Simulation summary

At the ωB97M-V//ωB97X-D3(BJ) level, the gas-phase dissociative ionization e⁻ + tBuNHNH2 → (CH3)3CNNH2⁺ + H + 2 e⁻ (parent molecule: tert-butylhydrazine) shows a thermochemical threshold energy at 0 K of 9.91 eV.
According to scalar-relativistic PBE0, an isolated system of one neutral fluorine atom and one neutral technetium atom (CM-frame energies, classical scattering off the repulsive wall of the lowest electronic state found) (remark: not checked against measurements) has a momentum-transfer cross section (at 100 eV) of 2.65 Å², a momentum-transfer cross section (at 300 eV) of 1.63 Å², a momentum-transfer cross section (at 1000 eV) of 0.854 Å² and a momentum-transfer cross section (at 3000 eV) of 0.393 Å².
At the optB88-vdW//r²SCAN+rVV10 level, the reaction Ru(tmm)(CO)3 → Ru(tmm)(CO)2* + CO* (Ru(tmm)(CO)3 = tricarbonyl(trimethylenemethane)ruthenium) at a full inhibitor layer of pivalic acid (bound by tBuCOOH → C5H9O2* + ½ H2; 3.4 per nm²), less one molecule per cell, on bare Cu(111) (1.48 nm² cell) (remark: not checked against measurements; the inhibitors move aside, over an unknown barrier) shows a reaction energy (from the separated reactants to the adsorbed products) of -0.77 eV.
According to HSE06 on r²SCAN geometries, an O atom (bonded to 1 Ga and 2 Zn; 3.25 Å from the defect) at interstitial H (charge -1; as H on metal; nearest metals Zn at 1.7 Å, Zn at 2.1 Å, Ga at 2.5 Å, In at 3.2 Å and Zn at 3.4 Å) in In-Ga-Zn oxide (amorphous, 1:3:2 metal atomic ratio) (remark: such values missed their lab check; a learned potential made the glass; usually not the lowest form at this charge; the sign means little, as η is near 1) has a quadrupole coupling C_Q of ¹⁷O of 3.51 MHz.